Calculated properties

* aqueous Zr-O scission with HCl as the etching species (Zr(OH)₂F-OZr(OH)₃ cluster for ZrO₂), reactants plus 3 explicit H2O, preformed etchant complex conc. 1 M, incoming group attaches to the metal first: PBE0-D3(BJ)/SMD//B3LYP-D4 (remark: this method missed its lab check; the metal has fewer neighbors than in many solids, so may react far more easily than its film; the metal may hold too few waters; ωB97M-V's barriers on metals are below measured ones; forms with a further bridge, which can be much lower, were left out) ΔG‡ at 25 °C (maximum rise in G from the reactants or any prior on- or off-path minimum) 48.6 kJ/mol, base-10 logarithm of the per-bond Eyring rate in s⁻¹ at 25 °C and a pre-associated etchant concentration of 1 mol L⁻¹ 4.3
* aqueous Si-O scission with H₃PO₄ as the etching species (SiH(GeH₃)₂-OH cluster for SiGe), with 3 extra water molecules treated explicitly, 1 mol L⁻¹ etchant, direct pathway involving no adduct: ωB97M-V/C-PCM//B3LYP-D4 (remark: this method missed its lab check) effective activation Gibbs energy at 25 °C (maximum rise above the lowest preceding minimum, reactants included) 57.5 kJ/mol, decadic logarithm of the Eyring–Polanyi rate per bond in s⁻¹ at 25 °C with etchant at 1 mol dm⁻³ 2.7
* Si-C bond rupture in the Si(OH)₃-CH₂F model cluster by F⁻(aq), representing a pristine or plasma-processed low-k film, 3 extra explicit H2O, [etchant] = 1 M, associative pathway: r2SCAN-D4/SMD//B3LYP-D4 (remark: this method missed its lab check) effective activation Gibbs energy at 25 °C (maximum rise above the lowest preceding minimum, reactants included) 121.6 kJ/mol, decadic logarithm of the Eyring–Polanyi rate per bond in s⁻¹ at 25 °C with etchant at 1 mol dm⁻³ -8.5
* the aqueous cleavage of the Si-Si bond of Si(OH)3-SiH(SiH3)2 (a cluster model of silicon) by OH⁻, 3 further explicit waters, etchant at 1 mol/L, associative path: r2SCAN-D4/SMD//B3LYP-D4 (remark: this method missed its lab check) effective activation Gibbs energy at 25 °C (maximum rise above the lowest preceding minimum, reactants included) 55.2 kJ/mol, decadic logarithm of the Eyring–Polanyi rate per bond in s⁻¹ at 25 °C with etchant at 1 mol dm⁻³ 3.1
* B(OH)₂-OSi(OH)₃ + H₃O⁺ acid hydrolysis reaction in water (B-O cleavage, borosilicate glass cluster model), 6 additional explicit water molecules, 1 M etchant, associative pathway, not the lowest path found: PBE0-D3(BJ)/SMD//B3LYP-D4 (remark: this method missed its lab check; probably too high, as the hydronium must stay beside the bond) effective activation Gibbs energy at 25 °C (maximum rise above the lowest preceding minimum, reactants included) 51.9 kJ/mol
* Si-Ge bond breaking by H2O in the water-solvated Si(GeH₃)(OH)₂-GeH₃ cluster model of SiGe, microsolvated by 6 additional waters, in pure water, associative channel: ωB97M-V/SMD//B3LYP-D4 (remark: this method missed its lab check; ωB97M-V's barriers for Ge and SiGe are far above those from measured etch rates) effective activation Gibbs energy at 25 °C (maximum rise above the lowest preceding minimum, reactants included) 73.7 kJ/mol, log10 of the pseudo-first-order Eyring rate constant per bond in s⁻¹ at 25 °C in pure water -0.1
* aqueous cleavage of the Si-O bond of Si(NH2)3-OSiH3 (a cluster model of silicon oxynitride) by HO2⁻ (keeping its O-O bond), 3 extra explicit H2O, [etchant] = 1 M, associative pathway: LC-ωPBE-D3(BJ)/SMD//B3LYP-D4 (remark: this method missed its lab check; probably overstates the barrier, as another protonated group would leave first) effective activation Gibbs energy at 25 °C (maximum rise above the lowest preceding minimum, reactants included) 69.2 kJ/mol, decadic logarithm of the Eyring–Polanyi rate per bond in s⁻¹ at 25 °C with etchant at 1 mol dm⁻³ 0.7
* aqueous cleavage of the Si-B bond of SiH2(OH)-BH3⁻ (a cluster model of boron-doped silicon) by water (helped by NH3), with 3 extra water molecules treated explicitly, 1 mol L⁻¹ etchant, direct pathway involving no adduct: r2SCAN-D4/SMD//B3LYP-D4 (remark: this method missed its lab check) effective activation Gibbs energy at 25 °C (maximum rise above the lowest preceding minimum, reactants included) 120.3 kJ/mol, decadic logarithm of the Eyring–Polanyi rate per bond in s⁻¹ at 25 °C with etchant at 1 mol dm⁻³ -8.3
* cleavage of the Si-N bond in SiF₃-N(SiH₃)₂ (a Si3N4 model cluster) by aqueous F⁻, 6 extra explicit H2O, [etchant] = 1 M, associative pathway: PBE0-D3(BJ)/SMD//B3LYP-D4 (remark: this method missed its lab check; ωB97M-V's Si-N barriers are far below those from measured etch rates) effective activation Gibbs energy at 25 °C (maximum rise above the lowest preceding minimum, reactants included) 41.7 kJ/mol, decadic logarithm of the Eyring–Polanyi rate per bond in s⁻¹ at 25 °C with etchant at 1 mol dm⁻³ 5.5
* H₃PO₄ attack with Si–N bond breaking at the SiF₂-NH site of a SiF₂NH(SiH₂NH) ring cluster representing silicon nitride in aqueous medium, 3 extra explicit H2O, [etchant] = 1 M, associative pathway: ωB97M-V/C-PCM//B3LYP-D4 (remark: this method missed its lab check; ωB97M-V's Si-N barriers are far below those from measured etch rates) effective activation Gibbs energy at 25 °C (maximum rise above the lowest preceding minimum, reactants included) 40.0 kJ/mol, decadic logarithm of the Eyring–Polanyi rate per bond in s⁻¹ at 25 °C with etchant at 1 mol dm⁻³ 5.8
* the aqueous cleavage of the Si-O bond of Si(C6H5)(OH)2-OSiH3 (a cluster model of a low-k film or a silane's monolayer) by F⁻, 3 further explicit waters, etchant at 1 mol/L, associative path: r2SCAN-D4/SMD//B3LYP-D4 (remark: this method missed its lab check) effective activation Gibbs energy at 25 °C (maximum rise above the lowest preceding minimum, reactants included) 51.0 kJ/mol, decadic logarithm of the Eyring–Polanyi rate per bond in s⁻¹ at 25 °C with etchant at 1 mol dm⁻³ 3.9
* Ge–Ge bond breaking in GeH(OH)₂–GeH₃ by hydrolysis under acid (H₃O⁺) in aqueous medium, a molecular model of germanium, with 3 extra water molecules treated explicitly, 1 mol L⁻¹ etchant, direct pathway involving no adduct: r2SCAN-D4/SMD//B3LYP-D4 (remark: this method missed its lab check; probably too high, as the hydronium must stay beside the bond; ωB97M-V's barriers for Ge and SiGe are far above those from measured etch rates) effective activation Gibbs energy at 25 °C (maximum rise above the lowest preceding minimum, reactants included) 181.2 kJ/mol, decadic logarithm of the Eyring–Polanyi rate per bond in s⁻¹ at 25 °C with etchant at 1 mol dm⁻³ -19.0
* the aqueous cleavage of the Ge-O bond of Ge(OH)3-OSiH3 (a cluster model of SiGe's oxide) by HF, 6 further explicit waters, etchant at 1 mol/L, associative path: ωB97M-V/C-PCM//B3LYP-D4 (remark: this method missed its lab check) effective activation Gibbs energy at 25 °C (maximum rise above the lowest preceding minimum, reactants included) 40.6 kJ/mol, decadic logarithm of the Eyring–Polanyi rate per bond in s⁻¹ at 25 °C with etchant at 1 mol dm⁻³ 5.7
* the aqueous cleavage of the Si-H bond of Si(OSiH3)(SiH3)2-H (a cluster model of silicon's native oxide) by HF2⁻ with NH4⁺, 3 further explicit waters, etchant at 1 mol/L, its parts already together, associative path: ωB97M-V/SMD//B3LYP-D4 (remark: this method missed its lab check) effective activation Gibbs energy at 25 °C (maximum rise above the lowest preceding minimum, reactants included) 63.7 kJ/mol, base-10 logarithm of the per-bond Eyring rate in s⁻¹ at 25 °C and a pre-associated etchant concentration of 1 mol L⁻¹ 1.6
* aqueous Si-C hydrolysis of low-k OSG (cluster model Si(OH)₃-CH₃), 1 extra explicit H2O, pure water, direct path, no adduct: DLPNO-CCSD(T)/CBS//B3LYP-D4 plus ωB97M-V/SMD solvation (remark: this method missed its lab check) effective activation Gibbs energy at 25 °C (maximum rise above the lowest preceding minimum, reactants included) 215.6 kJ/mol, log10 of the pseudo-first-order Eyring rate constant per bond in s⁻¹ at 25 °C in pure water -25.0
* Ti-O bond breaking by H2O in the water-solvated Ti(OH)₃-OTi(OH)₃ cluster model of TiO₂, model with 3 extra explicit waters, bond hydrolysis in pure water: ωB97M-V/SMD//B3LYP-D4 (remark: this method missed its lab check; the metal has fewer neighbors than in many solids, so may react far more easily than its film; the metal may hold too few waters; ωB97M-V's barriers on metals are below measured ones; forms with a further bridge, which can be much lower, were left out) effective activation Gibbs energy at 25 °C (maximum rise above the lowest preceding minimum, reactants included) 42.1 kJ/mol, log10 of the pseudo-first-order Eyring rate constant per bond in s⁻¹ at 25 °C in pure water 5.4
* aqueous cleavage of the Si-H bond of Si(OH)-H on an edge of a ten-atom cage cut from silicon and capped with H, as on a (100) face (a cluster model of silicon) by HF with H3O⁺, explicit solvation by 3 extra waters, 1 molar etchant in preassociated form, associative channel: PBE0-D3(BJ)/SMD//B3LYP-D4 (remark: this method missed its lab check) effective activation Gibbs energy at 25 °C (maximum rise above the lowest preceding minimum, reactants included) 70.1 kJ/mol, base-10 logarithm of the per-bond Eyring rate in s⁻¹ at 25 °C and a pre-associated etchant concentration of 1 mol L⁻¹ 0.5
* Al-As bond oxidation in an aqueous medium with Br₂ as the oxidizing agent (AlAs represented by an Al(OH)₂(H₂O)-AsH₂ cluster), +3 explicit H₂O, c(etchant) = 1 mol/L, stepwise oxidation, alternative to the most favorable path found: ωB97M-V/SMD//B3LYP-D4 (remark: this method missed its lab check; rough, as a constrained structure stands in for a saddle; the metal has fewer neighbors than in many solids, so may react far more easily than its film; the metal may hold too few waters; ωB97M-V's barriers on metals are below measured ones) effective activation Gibbs energy at 25 °C (maximum rise above the lowest preceding minimum, reactants included) 4.7 kJ/mol
* aqueous Sn-O scission with H₃PO₄ as the etching species (Sn(OH)₃-OSn(OH)₃ cluster for SnO₂), 6 added explicit waters, c(etchant) = 1 mol/L, via initial addition of the new group to the metal: ωB97M-V/C-PCM//B3LYP-D4 (remark: this method missed its lab check; the metal has fewer neighbors than in many solids, so may react far more easily than its film; the metal may hold too few waters; ωB97M-V's barriers on metals are below measured ones; forms with a further bridge, which can be much lower, were left out) effective activation Gibbs energy at 25 °C (maximum rise above the lowest preceding minimum, reactants included) 60.8 kJ/mol, decadic logarithm of the Eyring–Polanyi rate per bond in s⁻¹ at 25 °C with etchant at 1 mol dm⁻³ 2.1
* H₃O⁺-assisted hydrolysis of AlCl₂(H₂O)–SbH₂ (a cluster mimicking AlSb) at the Al–Sb bond in water, hydrolytic alternative pathway (not the lowest found), 3 added explicit waters, etchant concentration 1 M: LC-ωPBE-D3(BJ)/SMD//B3LYP-D4 (remark: this method missed its lab check; the metal has fewer neighbors than in many solids, so may react far more easily than its film; the metal may hold too few waters; ωB97M-V's barriers on metals are below measured ones) effective activation Gibbs energy at 25 °C (maximum rise above the lowest preceding minimum, reactants included) 40.4 kJ/mol
* Si-Ge bond breaking by OH⁻(aq) in SiGe modeled as a SiF₃-Ge(SiH₃)₃ cluster, 3 extra explicit H2O, [etchant] = 1 M, associative pathway: LC-ωPBE-D3(BJ)/SMD//B3LYP-D4 (remark: this method missed its lab check; rough, as its top isn't a saddle; ωB97M-V's barriers for Ge and SiGe are far above those from measured etch rates) effective activation Gibbs energy at 25 °C (maximum rise above the lowest preceding minimum, reactants included) 46.1 kJ/mol, decadic logarithm of the Eyring–Polanyi rate per bond in s⁻¹ at 25 °C with etchant at 1 mol dm⁻³ 4.7
* wet-etch step in which aqueous H₂O₂ breaks the Ge-O bond of the SiGe cluster model GeH(SiH₃)₂-OH while keeping its own O-O bond, with 3 extra water molecules treated explicitly, 1 mol L⁻¹ etchant, direct pathway involving no adduct: LC-ωPBE-D3(BJ)/SMD//B3LYP-D4 (remark: this method missed its lab check) effective activation Gibbs energy at 25 °C (maximum rise above the lowest preceding minimum, reactants included) 86.8 kJ/mol, decadic logarithm of the Eyring–Polanyi rate per bond in s⁻¹ at 25 °C with etchant at 1 mol dm⁻³ -2.4
* Si–O bond hydrolysis of SiH(SiH₃)₂–OH (Si cluster model) in water, 3 additional explicit water molecules, pure water, associative pathway, not the lowest one found: ωB97M-V/C-PCM//B3LYP-D4 (remark: this method missed its lab check) effective activation Gibbs energy at 25 °C (maximum rise above the lowest preceding minimum, reactants included) 100.3 kJ/mol
* aqueous Si-O scission with HF as the etching species (Si(OH)F₂-OSiH₃ cluster for SiO₂), no extra explicit H2O, [etchant] = 1 M, alternative associative pathway, not the lowest found: DLPNO-CCSD(T)/CBS//B3LYP-D4 plus ωB97M-V/SMD solvation (remark: this method missed its lab check) effective activation Gibbs energy at 25 °C (maximum rise above the lowest preceding minimum, reactants included) 112.3 kJ/mol
* the aqueous cleavage of the Si-Si bond of SiH2F-SiH3 (a cluster model of silicon) by F⁻ with NH4⁺, 3 further explicit waters, etchant at 1 mol/L, its parts already together, associative path: PBE0-D3(BJ)/SMD//B3LYP-D4 (remark: this method missed its lab check) effective activation Gibbs energy at 25 °C (maximum rise above the lowest preceding minimum, reactants included) 68.4 kJ/mol, base-10 logarithm of the per-bond Eyring rate in s⁻¹ at 25 °C and a pre-associated etchant concentration of 1 mol L⁻¹ 0.8
* aqueous cleavage of the Sn-O bond of Sn(CH3)(OH)2-OSn(OH)2CH3 (a cluster model of a tin-oxo resist) by F⁻, 3 added explicit waters, c(etchant) = 1 mol/L, via initial addition of the new group to the metal: LC-ωPBE-D3(BJ)/SMD//B3LYP-D4 (remark: this method missed its lab check; the metal has fewer neighbors than in many solids, so may react far more easily than its film; the metal may hold too few waters; ωB97M-V's barriers on metals are below measured ones; forms with a further bridge, which can be much lower, were left out) effective activation Gibbs energy at 25 °C (maximum rise above the lowest preceding minimum, reactants included) 28.7 kJ/mol, decadic logarithm of the Eyring–Polanyi rate per bond in s⁻¹ at 25 °C with etchant at 1 mol dm⁻³ 7.8
* the aqueous oxidation of the In-Sb bond of In(OH)2(H2O)-SbH2 (a cluster model of InSb) by Br2, 3 further explicit waters, etchant at 1 mol/L, an alternative to the lowest path found, one-step oxidation: LC-ωPBE-D3(BJ)/SMD//B3LYP-D4 (remark: this method missed its lab check; the metal has fewer neighbors than in many solids, so may react far more easily than its film; the metal may hold too few waters; ωB97M-V's barriers on metals are below measured ones) effective activation Gibbs energy at 25 °C (maximum rise above the lowest preceding minimum, reactants included) 30.9 kJ/mol
* Si-O acid hydrolysis step in wet etching of Al silicate with aqueous H₃O⁺ (cluster model SiF₃-OAl(OH)₂(H₂O)), 3 extra explicit H2O, [etchant] = 1 M, associative pathway: PBE0-D3(BJ)/SMD//B3LYP-D4 (remark: this method missed its lab check; the metal has fewer neighbors than in many solids, so may react far more easily than its film; the metal may hold too few waters; forms with a further bridge, which can be much lower, were left out) effective activation Gibbs energy at 25 °C (maximum rise above the lowest preceding minimum, reactants included) 42.3 kJ/mol, decadic logarithm of the Eyring–Polanyi rate per bond in s⁻¹ at 25 °C with etchant at 1 mol dm⁻³ 5.4
* Si(NH₂)₃-NH₂ + H₃PO₄ reaction in water (Si–N bond breaking, silicon nitride cluster model), 2 additional explicit water molecules, 1 M etchant, associative pathway, not the lowest path found: ωB97M-V/SMD//B3LYP-D4 (remark: this method missed its lab check; ωB97M-V's Si-N barriers are far below those from measured etch rates) effective activation Gibbs energy at 25 °C (maximum rise above the lowest preceding minimum, reactants included) 54.0 kJ/mol
* the aqueous cleavage of the Ga-O bond of Ga(OH)2(H2O)-OSn(OH)3 (a cluster model of an oxide of In, Ga, Zn or Sn, such as IGZO or ITO) by H2O2 (keeping its O-O bond), 3 further explicit waters, etchant at 1 mol/L, an alternative to the lowest path found, direct path with no adduct: PBE0-D3(BJ)/SMD//B3LYP-D4 (remark: this method missed its lab check; the metal has fewer neighbors than in many solids, so may react far more easily than its film; the metal may hold too few waters; ωB97M-V's barriers on metals are below measured ones; forms with a further bridge, which can be much lower, were left out) effective activation Gibbs energy at 25 °C (maximum rise above the lowest preceding minimum, reactants included) 45.8 kJ/mol
* the aqueous oxidation of the Si-H bond of SiH(OH)2-H by peracetic acid, 3 further explicit waters, etchant at 1 mol/L, an alternative to the lowest path found, multistep oxidation: ωB97M-V/SMD//B3LYP-D4 (remark: this method missed its lab check) effective activation Gibbs energy at 25 °C (maximum rise above the lowest preceding minimum, reactants included) 102.8 kJ/mol
* the aqueous cleavage of the Zn-O bond of Zn(OH)(H2O)2-OGa(OH)2(H2O) (a cluster model of an oxide of In, Ga, Zn or Sn, such as IGZO or ITO) by HF with H3O⁺, 3 further explicit waters, etchant at 1 mol/L, its parts already together, a path on which the metal first binds the new group: ωB97M-V/SMD//B3LYP-D4 (remark: this method missed its lab check; the metal has fewer neighbors than in many solids, so may react far more easily than its film; the metal may hold too few waters; ωB97M-V's barriers on metals are below measured ones; forms with a further bridge, which can be much lower, were left out) effective activation Gibbs energy at 25 °C (maximum rise above the lowest preceding minimum, reactants included) 31.1 kJ/mol, base-10 logarithm of the per-bond Eyring rate in s⁻¹ at 25 °C and a pre-associated etchant concentration of 1 mol L⁻¹ 7.3